Computed values

When Br/Al₃Ti(110) (adatom, Al-terminated surface, preadsorbed Al(CH₃) at 5.7 nm⁻²) (slab cell with a surface area of 1.4 nm²) is calculated with rev-vdW-DF2 (remark: an adsorbed state may be short-lived; the layer has a lower arrangement that the search missed; the search may have missed a lower arrangement of the layer), the shortest bond from adsorbate Br to surface Al is 2.54 Å.